How well do first-principles methods describe beta-Al2TiO5 (Cmcm)?

Formation energy: calculated: HSE06+D3 -3.185 eV/atom; r2SCAN+rVV10 -3.341 eV/atom; SevenNet-0 (machine-learned potential) -3.057 eV/atom; r2SCAN -3.293 eV/atom; HSE06 -3.157 eV/atom; MACE-MPA-0 (machine-learned potential) -3.176 eV/atom; r2SCANh -3.329 eV/atom; PBE0 -3.174 eV/atom; SevenNet-l3i5 (machine-learned potential) -3.018 eV/atom; SCAN+rVV10 -3.432 eV/atom; the learned potential PET-OMATPES (at r2SCAN's structures), by a learned potential -3.353 eV/atom; LDA -3.441 eV/atom; r2SCAN+U -3.338 eV/atom; PBEsol -3.09 eV/atom | expt.: -629.9 kcal/mol, or -3.414 eV/atom (formation enthalpy, 298 K); -2625.5 kJ/mol, or -3.4014 eV/atom (formation enthalpy, 298 K); -2607.1 kJ/mol, or -3.3776 eV/atom (formation enthalpy, rhomb, 298 K); -2607 kJ/mol, or -3.3775 eV/atom (formation enthalpy, 298 K)
Young's modulus: calculated: HISS 284.6 GPa; r2SCAN+rVV10 271 GPa; MACE-MPA-0 (machine-learned potential) 237.1 GPa; PBEsol 254.2 GPa; SevenNet-0 (machine-learned potential) 220.5 GPa; HSE06 269 GPa; r2SCAN+U 268 GPa; r2SCAN 268 GPa | expt.: 13 GPa
Thermal expansion at 300 K: calculated: r2SCAN 6.9 10⁻⁶/K; r2SCAN, quasi-harmonic to first order 7 10⁻⁶/K | expt.: 1 10⁻⁶/K (303 to 873 K, technical ceramic, not fully dense); -1.9 10⁻⁶/K (polycrystal, 298 to 1273 K); 9.7 10⁻⁶/K (mean)